Computed values

A neutral As vacancy in a sheet of AsP (32-atom cell, P-rich) was studied in r²SCAN (remark: doubtful: a missing or small moment may come from starting with too little spin, or none), where its E_f equals 3.11 eV.
Within LDA, the (100) surface of Cu8Ge (I4/mmm) (7.6 Å film) (remark: doubtful: it includes the strain energy of another functional's geometry) is found to have a specific surface energy of 1.80 J/m^2.
Within SCAN+rVV10, a neutral nickel self-interstitial in NiSe₂V₂O₁₀ (P-1) (30-atom supercell) (remark: doubtful: the moment doesn't fit the electron count, so bands are partly filled on this k-mesh) is found to have a total magnetization of the cell of 6.23 μ_B and a highest spin moment of any atom of 1.661 μ_B.
the (1 0 0) LaCu₃P₂ surface (C2/m) (19.8 Å slab) was studied in HSE06 (remark: doubtful: it includes the strain energy of another functional's geometry), where its specific surface energy equals 1.52 J/m^2.
SnGeSe₂ (P2₁/c) was studied in HISS, where its calculated minimum direct energy gap equals 1.749 eV and its hole effective mass m_h* harmonically averaged over directions equals 0.357 mₑ.
Within HSE06, a neutral vacancy on the germanium sublattice in LaAgAl₄Ge₂ (R-3m) (32-atom supercell) is found to have a near-Fermi-level density of states (DOS, window half-width ≈ 0.4 eV) of 0.226 states/eV per atom.
the (0 0 1) Nb₆Mo₅Ge surface (Immm) (20.3 Å slab) was studied in HSE03, where its E_vac − E_F equals 4.79 eV.
A neutral vacancy on the tin sublattice in Ba₃PbSn₂O₉ (P-3m1) (30-atom simulation cell, with respect to the elemental phases) was studied in r²SCAN, where its E_f equals 12.30 eV.